A Cl atom (in Cl2HSi; bonded to Si; one of 2 alike) of reacted SiHCl3 (split into Cl2HSi (on O) and Cl (on Al)) on a-Al$_{2}$O$_{3}$ with F coverage of 7.2 nm⁻² (areal coverage of 0.90 per square nanometer) was studied in r²SCAN ΔSCF on r²SCAN+rVV10 geometries (remark: its lab check passed, but had no case like this; one small patch, and a learned potential made the glass; the surface is metastable, as it has a lower form; other products may be lower), where its core-level Cl 2p3/2 binding energy (from the vacuum level of the adsorbate-free surface, calibrated to one measured line) equals 206.14 eV.
A Cl atom (in C10H10ClHf; bonded to Hf; accepting an H bond from O) of reacted HfCp2Cl2 (split into C10H10ClHf (on O) and Cl (on Zr)) on hydroxylated m-ZrO$_{2}$(-111) at a bridging OH coverage of 4.5 nm⁻² (areal coverage of 0.75 per square nanometer) was studied in PBEsol ΔSCF on r²SCAN+rVV10 geometries (remark: its lab check passed, but had no case like this; other products may be lower), where its core-level Cl 2p3/2 binding energy (from the vacuum level of the adsorbate-free surface, calibrated to one measured line) equals 203.77 eV.
Within PBEsol ΔSCF on r²SCAN+rVV10 geometries, a Cl atom (bonded to B, and to Hf of the surface) of intact adsorbed BCl3 on fluorinated monoclinic HfO2(001), with 7.6 bridging F per nm² (coverage 0.95 per nm²) (remark: its lab check passed, but had no case like this; one of several forms of this termination; the surface is metastable, as it has a lower form; partly dissociated, with a bond stretched by over 18%) is found to have a core-level Cl 2p3/2 binding energy (from the vacuum level of the adsorbate-free surface, calibrated to one measured line) of 204.41 eV.